Computed values

[r2SCAN+rVV10] amorphous 45HfO2-28SiO2-18MgO-9TiO2 (mol%) (remark: a learned potential made the glass): density ρ = 6.054 g/cc, Young's modulus (Y) = 116.185 GPa, mean cationic coordination number ⟨CN⟩ = 5.277, bond length (mean) = 1.970 Å, formation energy = -3.359 eV per atom